gaseous AlCl(NCO)⁻ (anion of: chloro(isocyanato)aluminium) was studied in ωB97M-V//ωB97X-D3(BJ), where its multiplicity of the electronic ground state equals 1. the F + Tl system (two neutral atoms in free space) (lowest electronic state found, relative to the separate atoms) was studied in scalar-relativistic r2SCAN (remark: not checked against measurements), where its interaction energy at a separation of 0.25 Å equals 7058.7 eV, its interaction energy at a separation of 0.3 Å equals 4543.8 eV, its interaction energy at a separation of 0.35 Å equals 3061.7 eV, its interaction energy at a separation of 0.4 Å equals 2146.6 eV, its interaction energy at a separation of 0.45 Å equals 1545.7 eV and its interaction energy at a separation of 0.5 Å equals 1131.5 eV. An O atom (bonded to 2 In and 2 Zn at 1.91 to 2.30 Å) in In-Ga-Zn oxide (amorphous, 5:1:6 metal atomic ratio) (defect-free, quenched sample 2) was studied in r²SCAN (remark: such values missed their lab check; a learned potential made the glass), where its nuclear quadrupole coupling constant C_Q of ¹⁷O equals 3.15 MHz and its quadrupolar asymmetry equals 0.75. Within r2SCAN+rVV10, the reaction BH* → B* + H* (decomposition of an adsorbed fragment; the group's H moves to a surface Ge atom that is two bonds from its site) bridging the two atoms of one dimer (Ge and Ge) on clean Ge(001)-(2×1) apart from the reaction site (2.56 nm² cell) is found to have a H-Ge bond length of the newly formed bond in the product of 1.55 Å. Within scalar-relativistic r2SCAN, an isolated pair of neutral Zn and Tl atoms (lowest electronic state found, spin-unrestricted) is found to have a net number of unpaired electrons at 2.6 Å of 1. A tungsten substitutional on silicon (WSi) in 4H-CSi (4H polytype, charge 0, spin 1, on the quasi-cubic site of Si, about C3v symmetry, nucleus: Si with 4 C at 1.87 to 1.91 Å, 3.03 Å from the atom with the most spin, mean of 3 alike) was studied in DD-PBE0 on HSE06 geometries, where its site spin magnetisation (Voronoi-cell integration) equals 0.024 electrons. Within vdW-DF2, 3-hexyne adsorbed on bare RuO2(110) (coverage 0.85 per nm², intact) (remark: the same calculation in r2SCAN+rVV10 missed its lab check) is found to have an E_ads (negative for stable adsorption) of -2.11 eV. Within ωB97M-V/SMD//B3LYP-D4, SiF3-CH3(aq) (before any attack on the bond shown by the dash) is found to have a WBI of the Si–C bond to the leaving group of 0.85, an IAO charge on the central Si atom of 2.04 e, an IAO charge on the leaving C of -0.97 e, an E_HOMO of -12.514 eV and a lowest unoccupied MO energy (orbital may be spatially diffuse) of 0.850 eV. An O atom (in C3H11HfO6Ti; bonded to C, Ti and Hf) of the adsorbed product of the step Hf-O-H* + Ti(OMe)4 → Hf-O-Ti(OMe)3* + MeOH (earlier: HfCl4 binds at O-H and loses Cl as HCl, then H2O replaces the grafted group's Cl with OH, releasing HCl (three times)) on α-cristobalite SiO2(101) with 4.9 single silanols per nm² (coverage 0.61 per nm²) was studied in r2SCAN ΔSCF on r2SCAN+rVV10 geometries (remark: its lab check passed, but had no case like this; the product may have lower forms), where its O 1s core-electron binding energy (CEBE) from the adsorbate-free substrate's vacuum level on a scale anchored to one measured line equals 538.08 eV, its O 1s BE shift from the substrate signal equals 0.11 eV, its O 1s BE shift from the substrate line (initial-state part only) equals 0.67 eV and its final-state contribution to the O 1s core-level shift relative to the substrate peak equals -0.56 eV. the Cl_O defect in a-In-Ga-Zn-O with a cation ratio of In:Ga:Zn = 2:1:2 (at an O site originally bonded to Ga at 1.94 Å, Zn at 1.98 Å, Zn at 1.99 Å, In at 2.22 Å) was studied in HISS (remark: a learned potential made the glass; not checked against measurements; one site in one model; includes a lasting rearrangement of the glass), where its (+1/-1) CTL below the CBM equals -0.64 eV. An O atom (bonded to 1 H at 0.98 Å, 1 Al at 2.01 Å and 1 In at 2.12 Å; bonded to the added H; 0.7 Å into the amorphous In3GaZn2O8 from the interface) at an O vacancy with added 2 H (charge +2; 2.0 Å into the amorphous In3GaZn2O8 from the interface) in a stack of amorphous In3GaZn2O8 capped with amorphous Al2O3 was studied in HSE06 ΔSCF (remark: atoms' shifts narrowly missed their lab check; one small model of the interface; includes a wider rearrangement of the stack; the passivant doesn't stay bonded at the defect), where its O 1s binding energy shift relative to the average inside the defect-free amorphous In3GaZn2O8 equals 1.54 eV. A C atom (bonded to 3 H and N; one of 4 alike) of intact adsorbed Hf(NEtMe)4 on clean α-Al2O3(0001) surface (coverage 0.73 per nm²) was studied in r2SCAN ΔSCF on r2SCAN+rVV10 geometries (remark: its lab check passed, but had no case like this), where its C 1s core-electron binding energy (CEBE) from the adsorbate-free substrate's vacuum level on a scale anchored to one measured line equals 290.35 eV.